DFT results

Q: What does TASK give for a (110)-oriented intermetallic TaPt surface in #63 (t_film = 10.8 Å)?
A: The density of states within about 0.2 eV of the Fermi level is 0.724 states/eV per atom.

Task: estimate the r²SCAN+D3(BJ)-ATM+SOC result for B substituting for C (site 1 of 8) in Zr3NbSi4C8 in Pm (1 in 16).
Answer: density of states within about 0.4 eV of the Fermi level 0.159 states/eV per atom